[DFT-HSE06] BN [F4̄3m], B vacancy neighboring a N vacancy, charge -1, spin 1/2, about Cs symmetry, nucleus: B with 4 N at 1.52 to 1.59 Å, 1.52 Å from the atom with the most spin, mean of 2 alike (remark: in a test radical the isotropic part was over 25% off the all-electron value): principal ¹¹B hyperfine value (smallest in size) = -11.7 MHz, principal ¹¹B hyperfine value (middle in size) = -20.3 MHz, principal ¹¹B hyperfine value (largest in size) = -20.9 MHz, core-polarization part of the isotropic ¹¹B hyperfine coupling = 1.79 MHz